First-principles data

pre-perovskite lead titanate (I4/m, tetragonal), vanadium dopant on a Ti site; the study of a defect (r2SCAN, against HSE06's band edges); defect formation enthalpy at mid-gap EF under the growth conditions most favourable to the defect: -0.06 eV
CsCl-type TcV; revTPSS; crystallographic density Dx: 9.19 g/cm3; density of states at the Fermi energy: 0.34 per eV per atom
G-phase Ni16Sc6Ge7; r²SCAN; crystallographic density Dx: 7.40 g/cm3; decomposition energy ΔEd (compound minus competing phases): -24 meV atom⁻¹; atomization energy per atom: 4.94 eV per atom; density of states at the Fermi energy: 0.66 per eV per atom
orthorhombic samarium manganite, neutral O vacancy, O-rich; r²SCAN; E_form: 4.73 eV
GaAlN2 (P3m1), neutral Ga vacancy; r²SCAN; change in total supercell magnetisation on introducing a vacancy: 3 μB
body-centered tetragonal niobium dioxide (I41/a, tetragonal); r2SCANh; calculated smallest direct band-gap energy Eg,dir: 1.48 eV; crystallographic density Dx: 5.92 g/cm3; decomposition energy ΔEd (compound minus competing phases): -28 meV atom⁻¹; vs lab value: density 5.9 g/cm³ (tetragonal, theoretical density)
CrFeZnO4 spinel (Imma, orthorhombic); r2SCAN+rVV10 (remark: the magnetic order is undecided); largest local moment: 3.91 μB; magnetization: 0.32 T; energetic preference for ferromagnetism over the lowest-lying alternative ordering: -65 meV per magnetic atom
SnPd2Lu2 (P4/mbm, tetragonal); r²SCAN; net spin moment: 0.00 μB/atom
Ti5Si3C (P63/mcm, hexagonal), (11-21) slab; GGA-PBEsol; surface formation energy: 2.59 J/m2
Hf2TiO6 (Pbcn), gap: HSE06, wavelength: 589, thickness: 500; r2SCAN with independent particles and HSE06's gap, at long wavelengths; index of refraction n(λ → ∞) at the independent-particle level: 2.13; Δn(ω→0) in the IPA: 0.079
HgMgSi2As4 (I-4, tetragonal), Cl interstitial; r2SCAN, against HSE06's band edges; donor level below the CBM: 0.38 eV; energy of the defect's acceptor level (E_VBM = 0): 1.10 eV; distance of the deepest charge transition level from the closer band edge: 0.38 eV
InMg2PN4 (Pmn21, orthorhombic); r²SCAN; net spin moment: 0.00 μB/atom
BiGaTeO6 (P312); r²SCAN; high-frequency dielectric constant: 4.64; minimum optical phonon frequency at q = 0: 102 cm^-1; highest Γ-point phonon frequency including LO–TO splitting: 731 cm^-1
Zn16Si16Sb31O (C2, monoclinic), (11-1) slab; r²SCAN; surface formation energy: 0.54 J/m2
In3Ir (P42/mnm, tetragonal), (100) slab; RPBE; surface formation energy: 0.55 J/m2
Ni7Pd (Fm-3m); r²SCAN; crystallographic density Dx: 9.60 g/cm3; decomposition energy ΔEd (compound minus competing phases): 41 meV atom⁻¹; atomization energy per atom: 4.55 eV per atom; density of states at the Fermi energy: 1.27 per eV per atom
Li2MgGeTe4 (I-4); r²SCAN; E_form: -0.73 eV per atom
CaNb2Ir2 (I4/mmm), (105) surface; r2SCAN+rVV10; electron work function: 3.54 eV
Sb2Te3 (Pnma), (100) surface; r2SCAN+rVV10; semi-local DFT electron affinity (EA): 4.15 eV; depth of the valence band maximum below the vacuum level in semilocal DFT: 4.56 eV
Ag3Y7 (P63mc, hexagonal); r²SCAN; mean atomic volume: 28.8 Å^3/atom
Al3GaAs4 (P-43m, cubic), Pd interstitial; the study of a defect in DD-RSH-CAM (in r2SCAN's lattice); DD-RSH-CAM donor ionization energy: 1.80 eV
Ga9Ru5Y2 (I4/mmm, tetragonal), (112) slab; r²SCAN; electron work function: 3.77 eV
CoNa3O3 (P-1, triclinic), (100) slab; r2SCAN+U; energy change upon NH3 adsorption on a metal or metalloid ion: -0.79 eV
Fe3Zr (R-3m, rhombohedral); r²SCAN; mean atomic volume: 14.3 Å^3/atom